Computed values

Ga2Al3P2As3 (Imm2); PET-OMat-S+D3(BJ) (machine-learned potential); softest optical mode frequency at q = 0 (negative if unstable) 63.92 cm⁻¹
monoclinic CoCu (C2/m, No. 12); MACE-MPA-0 (machine-learned potential); softest optical mode frequency at q = 0 (negative if unstable) 97.52 cm⁻¹
orthorhombic GaAlSb2 (Pmc21, No. 26); SevenNet-l3i5 (machine-learned potential); softest optical mode frequency at q = 0 (negative if unstable) 43.46 cm⁻¹
trigonal HfZrVN3 (P3m1, No. 156); PET-OMat-S (machine-learned potential); softest optical mode frequency at q = 0 (negative if unstable) 114.4 cm⁻¹
orthorhombic TiNbMo2 (Imm2, No. 44); PBE; softest optical mode frequency at q = 0 (negative if unstable) 169.2 cm⁻¹
TaNbN2 (Amm2); PET-OMat-S (machine-learned potential); softest optical mode frequency at q = 0 (negative if unstable) 163.1 cm⁻¹
YSc4N5 (I4/m); PBEsol; softest optical mode frequency at q = 0 (negative if unstable) 202.7 cm⁻¹
monoclinic Sn2Pt2S7Se (Cm, No. 8); PET-OMat-S+D3(BJ) (machine-learned potential); softest optical mode frequency at q = 0 (negative if unstable) 42.77 cm⁻¹